{"formula": "polar orthorhombic (Pca21) Hf0.75Zr0.25O2 with Ga on 12.5% of the cation sites and compensating vacancies on 3.12% of the O sites", "case": "stress-free, one quasi-random Hf21Zr7Ga4O62 cell", "xc": "r2SCAN", "remark": "not checked against measurements; the polar phase is strongly distorted", "VRH bulk modulus [GPa]": 184, "VRH shear modulus [GPa]": 84}